Calculated properties

low-density a-InGaZnO₄ model with ρ = 4.75 g·cm⁻³, Ga atom (neighbours O at 1.81, 1.81, 1.89 and 1.89 Å; nearest metal Ga at 3.05 Å), defect-free, quenched sample 8 by r2SCAN (remark: not checked against measurements; a learned potential made the glass) => initial-state chemical shift of the Ga 1s binding energy from its mean in the defect-free film -0.07 eV
a-SiO₂ (4.1 OH/nm²), reaction O-H* + SiH2(NEt2)2 → O-SiH(NEt2)2* + H2 (SiH2(NEt2)2 = bis(diethylamino)silane), 1.45 nm² cell by ωB97M-V//r2SCAN+rVV10 (remark: not checked against measurements; one patch of a glass that a learned potential made; the slab has a lower form) => ΔEr for forming the adsorbed products from the non-interacting reactants -2.06 eV, reaction energy including product desorption, relative to the separated reactants -1.98 eV, desorption energy E_des of the gas-phase product 0.08 eV